Formula	System	Functional	Remark	Result
amorphous In-Zn-O with In:Zn = 2:1	In atom (neighbours O at 2.06, 2.10, 2.11, 2.12 and 2.17 Å; nearest metal Zn at 3.05 Å; 4.15 Å from the defect) at an O vacancy holding two H (charge +1; as two H on metals; the missing O was bonded to 3 In and 1 Zn; nearest metals In at 2.2 Å, In at 2.2 Å, In at 2.5 Å, Zn at 2.6 Å and In at 3.3 Å)	LAK on r2SCAN geometries	a learned potential made the glass; the structure isn't a minimum in HSE06; the isotropic part lacks core polarization; this form is never the stable one in HSE06	A_iso(¹¹⁵In) -58.4 MHz; principal value of A(¹¹⁵In) with the smallest magnitude -56.3 MHz; ¹¹⁵In A-tensor principal value (middle by absolute value) -59.2 MHz; A_max(¹¹⁵In) (hyperfine principal value of largest magnitude) -59.8 MHz
aqueous Ge(OH)F2-OGe(OH)3 + HCl reaction (Ge–O cleavage, GeO2 cluster model)	associative route in 1 M pre-associated etchant with 3 extra explicit solvent waters, an alternative to the lowest-lying route located	ωB97M-V/SMD//B3LYP-D4	this method missed its lab check	activation free energy at 25 °C (largest rise from the reactants or any earlier minimum) 25.8 kJ mol⁻¹